Computed values

compound & space group & system & method & result \\
\hline
cubic SnSrO$_{3}$ & - & (110) surface, terminated by a half layer of O over SrSnO & r²SCAN & outer atoms move out from slab middle (O) -0.46 Å \\
Ba$_{2}$OTe & #129 & (101) surface, terminated by Te over Ba & r2SCAN+rVV10 & outer atoms move out from slab middle (Te) -0.21 Å \\
Zn$_{2}$SiO$_{4}$ phase II & - & (110) surface, terminated by O over O and Zn & r²SCAN & outer atoms move out from slab middle (O) -0.12 Å \\
Al$_{2}$Cr$_{5}$C$_{3}$ & #166 & (01$\bar{1}$2) surface, terminated by Al over Cr, Cr, C and CrC & r²SCAN & outer atoms move out from slab middle (Al) -0.10 Å \\
Co$_{2}$HfSi$_{2}$ & #139 & (103) surface, terminated by Co over Si & r²SCAN & outer atoms move out from slab middle (Co) -0.24 Å \\
MnSiO$_{3}$ & #60 & (010) surface, terminated by MnO$_{2}$ over Mn & r2SCAN+U & outer atoms move out from slab middle (Mn) -0.09 Å; outer atoms move out from slab middle (O) 0.01 Å \\
CaBe2Ge2-type Ir$_{2}$YSi$_{2}$ & - & (100) surface, terminated by Ir2YSi2 over Ir2YSi2 & r²SCAN & outer atoms move out from slab middle (Y) -0.19 Å; outer atoms move out from slab middle (Si) 0.06 Å \\
SnGa$_{3}$Rh$_{2}$Ca$_{2}$ & #8 & (010) surface, terminated by SnGa3Rh2Ca2 over SnGa3Rh2Ca2 & r²SCAN & outer atoms move out from slab middle (Rh) -0.17 Å; outer atoms move out from slab middle (Ca) -0.05 Å; outer atoms move out from slab middle (Sn) 0.21 Å \\
AlCoSi & #11 & (001) surface, terminated by Al over CoSi & r²SCAN & outer atoms move out from slab middle (Al) -0.07 Å \\
RhMgLa & #62 & (001) surface, terminated by RhMgLa over Mg & r²SCAN & outer atoms move out from slab middle (Mg) 0.19 Å; outer atoms move out from slab middle (La) -0.04 Å; outer atoms move out from slab middle (Rh) -0.47 Å \\
1T''-VTe$_{2}$ & - & (40$\bar{1}$) surface, terminated by Te over Te, V, Te and V & r2SCAN+rVV10 & outer atoms move out from slab middle (Te) -0.99 Å \\
A15 Mo$_{3}$Ge & #223 & (100) surface, terminated by a half layer of Mo over Mo$_{2}$Ge & r²SCAN & outer atoms move out from slab middle (Mo) -0.27 Å \\